Calculated properties

PBEsol on r²SCAN+rVV10 geometries predicts that perovskite CaZrO3 ((001) film at 0% biaxial strain, space group Pnma, pseudocubic axes a ≤ b) (remark: not checked against measurements) has an average calcium Born charge along a of 2.45 e, an average Ca Born charge Z* parallel to b of 2.35 e, a Born effective charge along c averaged over all Ca ions of 2.45 e, an average zirconium Born charge along a of 5.85 e, an average Zr Born charge Z* parallel to b of 5.74 e and a Born effective charge along c averaged over all Zr ions of 5.85 e.